First-principles data

[r²SCAN molecular dynamics] rearranged form of bare β-Si3N4(0001), one impact of a neutral 25 eV Ar atom, incident along the normal, aimed at a point 0.1 Å from the highest atom, which is N, on a line that passes 0.10 Å from N at the top and 1.47 Å from Si 0.6 Å below the top, slab at 0 K, depths below the host's highest atom, negative above it (remark: one trajectory, not a mean): distance from the impinging particle to its closest neighbor after 1.2 fs of simulation time = 3.37 Å, distance from the impinging particle to its closest neighbor after 7.1 fs of simulation time = 2.72 Å, distance from the impinging particle to its closest neighbor after 13.1 fs of simulation time = 2.10 Å, distance from the impinging particle to its closest neighbor after 19.7 fs of simulation time = 1.66 Å, distance from the impinging particle to its closest neighbor after 23 fs of simulation time = 1.64 Å, distance from the impinging particle to its closest neighbor after 31.3 fs of simulation time = 2.18 Å
[r²SCAN molecular dynamics] bare Si(100), with buckled dimers (p(2×2)), one impact of a neutral 25 eV F atom, incident along the normal, on a line that passes 1.79 Å from Si at the top and 0.84 Å from Si 1.4 Å below the top, slab at 0 K, depths below the host's highest atom, negative above it (remark: one trajectory, not a mean): distance from the impinging particle to its closest neighbor after 22.6 fs of simulation time = 1.22 Å, distance from the impinging particle to its closest neighbor after 24 fs of simulation time = 1.27 Å, distance from the impinging particle to its closest neighbor after 62.9 fs of simulation time = 1.88 Å, distance from the impinging particle to its closest neighbor after 183.7 fs of simulation time = 1.73 Å, distance from the impinging particle to its closest neighbor after 401.8 fs of simulation time = 1.86 Å, distance from the impinging particle to its closest neighbor after 560.2 fs of simulation time = 1.57 Å